* magnesium germanium nitride in R3m, no. 160: PBEsol (remark: doubtful: the gap is so narrow that the bands may be inverted) orientationally averaged effective hole mass (harmonic average) 0.290 m_e
* ordered In0.5Al0.5P0.5As0.5 in Pm, no. 6: PBEsol orientationally averaged effective hole mass (harmonic average) 0.185 m_e
* ordered Hf0.5Zr0.5O2 in Pmmm, no. 47: PBEsol orientationally averaged effective hole mass (harmonic average) 1.948 m_e
* ordered Cd0.5Zn0.5S0.5Se0.5 in P3m1, no. 156: LAK orientationally averaged effective hole mass (harmonic average) 0.430 m_e
* hexagonal CdH2O2, +1.5% uniaxial strain along [11-20]: rev-vdW-DF2 (remark: doubtful) orientationally averaged effective hole mass (harmonic average) 1.179 m_e
* cubic barium titanate in Pm-3m, no. 221: SCAN (remark: doubtful) orientationally averaged effective hole mass (harmonic average) 1.193 m_e
* ordered Ga0.5Al0.5Sb in Cm, no. 8, +1.6% uniaxial strain along [001]: r2SCAN+rVV10 orientationally averaged effective hole mass (harmonic average) 0.167 m_e
* InSc5N6 in Cm: mBJ orientationally averaged effective hole mass (harmonic average) 0.572 m_e
* HfGe2Si3N8 in C2: PBEsol (remark: doubtful) orientationally averaged effective hole mass (harmonic average) 1.550 m_e
* InAl4N5 in R-3m, -2.25% biaxial strain in the (0001) plane: AM05 orientationally averaged effective hole mass (harmonic average) 0.689 m_e, energy relative to the unstrained structure 18.72 meV atom⁻¹, average in-plane stress (tensile positive) -15.29 GPa
* InGa4AlP6 in R3, no. 146: r2SCAN+D4 orientationally averaged effective hole mass (harmonic average) 0.307 m_e
* ordered Hf0.25Zr0.75Se2 in P-4m2, no. 115: LDA (remark: doubtful: the gap is so narrow that the bands may be inverted) orientationally averaged effective hole mass (harmonic average) 0.224 m_e